{"formula": "GaNTi2 MAX phase", "case": "+1.6% uniaxial strain parallel to [1-100]", "xc": "GGA-PBEsol", "near-Fermi-level density of states (DOS, window half-width ≈ 0.2 eV) [states/eV per atom]": 0.424, "strain energy per atom [meV/atom]": 2.635, "uniaxial tensile stress (negative in compression) [GPa]": 4.148}
{"formula": "tetragonal Ge2MgSc2", "sg": "P4/mbm, tetragonal", "case": "under +2.25% shear between [001] and [110]", "xc": "r2SCAN meta-GGA", "near-Fermi-level density of states (DOS, window half-width ≈ 0.2 eV) [states/eV per atom]": 0.282, "strain energy per atom [meV/atom]": 2.440, "shear stress τ [GPa]": 1.802}
{"formula": "tetragonal Ba2S5Zr2", "sg": "P4/mmm, tetragonal", "xc": "DFT-LDA", "near-Fermi-level density of states (DOS, window half-width ≈ 0.2 eV) [states/eV per atom]": 0.443, "polycrystalline shear modulus in the Voigt-Reuss-Hill approximation [GPa]": 34.91, "Young's modulus (Voigt–Reuss–Hill average) [GPa]": 89.75, "elastic tensor component C11 [GPa]": 182.7, "elastic tensor component C12 [GPa]": 64.21, "elastic tensor component C13 [GPa]": 32.48}
{"formula": "AuAgZn2", "sg": "Fm-3m", "xc": "PBEsol+SOC", "near-Fermi-level density of states (DOS, window half-width ≈ 0.2 eV) [states/eV per atom]": 0.239, "avg. Fermi velocity vF [10⁵ m/s]": 13.86, "polycrystalline shear modulus in the Voigt-Reuss-Hill approximation [GPa]": 26.44, "Young's modulus (Voigt–Reuss–Hill average) [GPa]": 74.34, "elastic tensor component C11 [GPa]": 138.8, "elastic tensor component C12 [GPa]": 127.8}
{"formula": "tetragonal Fe2InTi", "sg": "P4/mmm, tetragonal", "xc": "PBEsol+SOC", "near-Fermi-level density of states (DOS, window half-width ≈ 0.2 eV) [states/eV per atom]": 0.927, "maximum spin magnetic moment on a single atom [μB]": 0.779, "highest atom-resolved orbital moment mL in absolute value [μB]": 0.027}
{"formula": "PdAg4Zn4", "sg": "I4/mmm", "xc": "r²SCAN+D3(BJ)-ATM+SOC", "near-Fermi-level density of states (DOS, window half-width ≈ 0.2 eV) [states/eV per atom]": 0.298}
{"formula": "PdGeSe4", "sg": "P2/m", "xc": "rev-vdW-DF2", "near-Fermi-level density of states (DOS, window half-width ≈ 0.2 eV) [states/eV per atom]": 0.291}
{"formula": "Ga4AlN2As3", "sg": "R3m", "case": "at 10 GPa", "xc": "r²SCAN+rVV10", "near-Fermi-level density of states (DOS, window half-width ≈ 0.2 eV) [states/eV per atom]": 0.058}
{"formula": "TiNbSb", "sg": "I4mm", "xc": "WC", "near-Fermi-level density of states (DOS, window half-width ≈ 0.2 eV) [states/eV per atom]": 0.640, "avg. Fermi velocity vF [10⁵ m/s]": 3.597}
{"formula": "rhombohedral Pd3Se2", "sg": "R32, rhombohedral", "xc": "HSE06 hybrid DFT", "near-Fermi-level density of states (DOS, window half-width ≈ 0.2 eV) [states/eV per atom]": 0.290, "polycrystalline shear modulus in the Voigt-Reuss-Hill approximation [GPa]": 34.47, "Young's modulus (Voigt–Reuss–Hill average) [GPa]": 92.19, "elastic tensor component C11 [GPa]": 145.2, "elastic tensor component C12 [GPa]": 91.76, "elastic tensor component C13 [GPa]": 56.42}
{"formula": "tetragonal InMg4Pd3", "sg": "P4/mmm, tetragonal", "case": "uniaxial ε_[001] = +2.4%, ε⊥ = 0", "xc": "r2SCAN meta-GGA", "near-Fermi-level density of states (DOS, window half-width ≈ 0.2 eV) [states/eV per atom]": 0.316}
{"formula": "trigonal SeSiTa2Te", "sg": "P3m1, trigonal", "case": "+1% uniaxial strain parallel to [1-100]", "xc": "DFT-LDA", "near-Fermi-level density of states (DOS, window half-width ≈ 0.2 eV) [states/eV per atom]": 0.276}
{"formula": "rhombohedral Hg2Mg2S5Sn", "sg": "R3m, rhombohedral", "xc": "GGA-PBEsol", "near-Fermi-level density of states (DOS, window half-width ≈ 0.2 eV) [states/eV per atom]": 0.147}
{"formula": "Mn3Si", "sg": "Fm-3m", "case": "+1% biaxial strain in the (001) plane", "xc": "GGA-PBEsol", "remark": "doubtful", "near-Fermi-level density of states (DOS, window half-width ≈ 0.2 eV) [states/eV per atom]": 0.970, "avg. Fermi velocity vF [10⁵ m/s]": 1.766, "spin polarisation near the Fermi level [%]": 75.67, "maximum spin magnetic moment on a single atom [μB]": 2.289, "strain energy per atom [meV/atom]": 1.834, "average of the two in-plane principal stresses (tension taken as positive) [GPa]": 2.905, "expt.": "unstrained Mn3Si (DO3, Fm-3m): ordered moment 0.19 μB (for Mn, A,C site)"}
{"formula": "rhombohedral CrNbO3", "sg": "R-3c, rhombohedral", "xc": "DFT-LDA", "near-Fermi-level density of states (DOS, window half-width ≈ 0.2 eV) [states/eV per atom]": 0.681, "spin polarisation near the Fermi level [%]": 55.26, "maximum spin magnetic moment on a single atom [μB]": 3.883}
{"formula": "hexagonal HgLuPb", "sg": "P63/mmc, hexagonal", "xc": "HISS", "near-Fermi-level density of states (DOS, window half-width ≈ 0.2 eV) [states/eV per atom]": 0.362}
{"formula": "rhombohedral NaSe2Sm", "sg": "R-3m, rhombohedral", "xc": "r2SCAN meta-GGA", "near-Fermi-level density of states (DOS, window half-width ≈ 0.2 eV) [states/eV per atom]": 0.618, "avg. Fermi velocity vF [10⁵ m/s]": 1.071, "spin polarisation near the Fermi level [%]": 99.74, "maximum spin magnetic moment on a single atom [μB]": 5.034}
{"formula": "L12 Fe3Al", "sg": "Pm-3m", "xc": "WC", "near-Fermi-level density of states (DOS, window half-width ≈ 0.2 eV) [states/eV per atom]": 0.667, "avg. Fermi velocity vF [10⁵ m/s]": 2.682, "spin polarisation near the Fermi level [%]": -5.30, "maximum spin magnetic moment on a single atom [μB]": 2.255, "expt.": "Fe3Al (D03, Fm-3m): ordered moment 1.46 μB (for Fe, 298 K, A site, neutron diffraction)"}
{"formula": "inverse perovskite InNSc3", "xc": "LDA+SOC", "near-Fermi-level density of states (DOS, window half-width ≈ 0.2 eV) [states/eV per atom]": 0.477}
{"formula": "orthorhombic S4Sc5Se", "sg": "Immm, orthorhombic", "case": "-1.5% uniaxial strain parallel to [100]", "xc": "GGA-PBEsol", "near-Fermi-level density of states (DOS, window half-width ≈ 0.2 eV) [states/eV per atom]": 0.530, "strain energy per atom [meV/atom]": 1.292, "uniaxial tensile stress (negative in compression) [GPa]": -1.555}
{"formula": "tetragonal Ag8Ni", "sg": "I4/mmm, tetragonal", "case": "with the lattice vectors of Pt8Ni", "xc": "GGA-PBEsol", "near-Fermi-level density of states (DOS, window half-width ≈ 0.2 eV) [states/eV per atom]": 0.308}
{"formula": "Mo3GeSi5", "sg": "I4mm", "case": "+1% biaxial strain in the (110) plane", "xc": "r2SCAN meta-GGA", "near-Fermi-level density of states (DOS, window half-width ≈ 0.2 eV) [states/eV per atom]": 0.076, "strain energy per atom [meV/atom]": 4.419, "average of the two in-plane principal stresses (tension taken as positive) [GPa]": 5.127}
{"formula": "monoclinic Se2TeTi", "sg": "Pm, monoclinic", "case": "+3.6% uniaxial strain parallel to [100]", "xc": "rev-vdW-DF2", "remark": "doubtful: the average over energy may be far from the value at the Fermi level itself, and can even change the other way", "near-Fermi-level density of states (DOS, window half-width ≈ 0.2 eV) [states/eV per atom]": 0.229}
{"formula": "orthorhombic PtTa6V2", "sg": "Immm, orthorhombic", "xc": "GGA-PBEsol", "near-Fermi-level density of states (DOS, window half-width ≈ 0.2 eV) [states/eV per atom]": 0.821, "polycrystalline shear modulus in the Voigt-Reuss-Hill approximation [GPa]": 77.23, "Young's modulus (Voigt–Reuss–Hill average) [GPa]": 207.5, "ν (Hill average)": 0.343, "speed of sound (longitudinal, polycrystalline) [km/s]": 4.551, "transverse elastic wave velocity in the polycrystal [km/s]": 2.224}
{"formula": "tetragonal Al4MoNi5", "sg": "P4/mmm, tetragonal", "xc": "r2SCAN meta-GGA", "near-Fermi-level density of states (DOS, window half-width ≈ 0.2 eV) [states/eV per atom]": 0.587}
{"formula": "trigonal Al2Ni3PdTi2", "sg": "P3m1, trigonal", "xc": "r2SCAN meta-GGA", "near-Fermi-level density of states (DOS, window half-width ≈ 0.2 eV) [states/eV per atom]": 0.660}
{"formula": "cubic Ba2FeO6Ru", "sg": "Fm-3m, cubic", "case": "uniaxial ε_[111] = +1.5%, ε⊥ = 0", "xc": "GGA-PBEsol", "near-Fermi-level density of states (DOS, window half-width ≈ 0.2 eV) [states/eV per atom]": 0.691, "spin polarisation near the Fermi level [%]": 59.82, "maximum spin magnetic moment on a single atom [μB]": 3.754, "strain energy per atom [meV/atom]": -2.978, "uniaxial tensile stress (negative in compression) [GPa]": 3.360}
{"formula": "tetragonal Al5Ir3Pt2", "sg": "P4/mmm, tetragonal", "xc": "DFT-LDA", "near-Fermi-level density of states (DOS, window half-width ≈ 0.2 eV) [states/eV per atom]": 0.242}
{"formula": "orthorhombic O6Pt3Tc", "sg": "Cmmm, orthorhombic", "case": "(010)-plane biaxial strain: +3%, cell clamped out of plane", "xc": "rev-vdW-DF2", "near-Fermi-level density of states (DOS, window half-width ≈ 0.2 eV) [states/eV per atom]": 0.511, "strain energy per atom [meV/atom]": 30.68, "average of the two in-plane principal stresses (tension taken as positive) [GPa]": 13.27}
{"formula": "hexagonal calcium iridate (CaIrO3)", "sg": "P6322, hexagonal", "case": "pressure: 4 GPa", "xc": "r2SCAN meta-GGA", "near-Fermi-level density of states (DOS, window half-width ≈ 0.2 eV) [states/eV per atom]": 0.526}
{"formula": "SrLaZn2Si2", "sg": "P-3m1", "xc": "BLYP", "near-Fermi-level density of states (DOS, window half-width ≈ 0.2 eV) [states/eV per atom]": 0.406}
{"formula": "trigonal MoS6SnTa", "sg": "P3m1, trigonal", "case": "pressure: 4.5 GPa", "xc": "r²SCAN+rVV10", "near-Fermi-level density of states (DOS, window half-width ≈ 0.2 eV) [states/eV per atom]": 0.310}